First-principles data

Calculations on tetragonal Fe₂LaO₇Sr₂ (I4/mmm) with r2SCAN+U yield a formation energy from the elements of -2.65 eV per atom.
With r2SCAN, we obtain for monoclinic Sb₅SeY₆(131) (C2/m) a surface energy γ of 0.57 J m-2.
With r2SCAN, we obtain for interstitial As in Hf3C2O (C2/m) (remark: with one O atom pushed out of its site) a ΔV_rel(As_i) of 25.8 Å³.
With r2SCAN, we obtain for alpha-PTa₃(210) a surface energy γ of 2.58 J m-2.
Calculations on hexagonal Ni₁₂Sb₇Y₂(123̄0) (P6̄) (no spin) with r2SCAN (remark: perhaps lowered by a distortion) yield a surface energy γ of 0.97 J m-2.
With r2SCAN, we obtain for orthorhombic LaO₃Sr₂ (Immm) a K_0 of 106 GPa.
Calculations on hexagonal Gd₂Ge₃Zn₆ (P6̄2m) with r2SCAN yield a magnetic moment per atom of 0.00 μB per atom.
With r2SCAN+rVV10, we obtain for rhombohedral Nd₃Pt₂(0001) (R3̄) a work function Φ of 3.16 eV.